First-principles data

When Re on Hf's site in amorphous HfSiO4 (mean over sites) is calculated with DFT-HSE06 (remark: this method missed its lab check; a learned potential made the glass), the E_t − E_V, vertical transition +3 → +2 is 2.41 eV, the E_c − E_vert(+3→+2) is 3.53 eV, the E_t − E_V, vertical transition +2 → +1 is 3.53 eV, the E_c − E_vert(+2→+1) is 2.40 eV, the E_t − E_V, vertical transition +1 → +2 is 0.75 eV and the E_c − E_vert(+1→+2) is 5.19 eV.

We ran DFT-HSE06 on Ca on Zn's site in amorphous InGaZnO4 (mean over sites) (remark: this method missed its lab check; a learned potential made the glass; only 3 of 6 sites gave a value) and found that its E_t − E_V, vertical transition +1 → 0 is 1.96 eV and its E_c − E_vert(+1→0) is 0.79 eV.

When Eu incorporated on the Si site in non-crystalline SiO2 (mean over sites) is calculated with DFT-HSE06 (remark: this method missed its lab check; a learned potential made the glass; HSE06 spreads holes too much in silica; often inside a band), the E_t − E_V, vertical transition -1 → -2 is 8.10 eV and the E_c − E_vert(-1→-2) is -0.61 eV.

When Yb incorporated on the Y site in non-crystalline Y2O3 (mean over sites) is calculated with DFT-HSE06 (remark: this method missed its lab check; a learned potential made the glass), the E_t − E_V, vertical transition -1 → 0 is 3.24 eV and the E_c − E_vert(-1→0) is 1.96 eV.